Computed values

Q: What does r2SCAN+rVV10 give for MgRuCl6 (magnesium ruthenium chloride) [P-31m, no. 162]?
A: The Ru–Cl nearest-neighbor distance is 2.34 Å and the Mg–Cl nearest-neighbor distance is 2.48 Å.

Task: estimate the r2SCAN+rVV10 result for ordered Cs0.25Na0.75SrCl3 [Im-3, no. 204].
Answer: m_e* 0.44 m0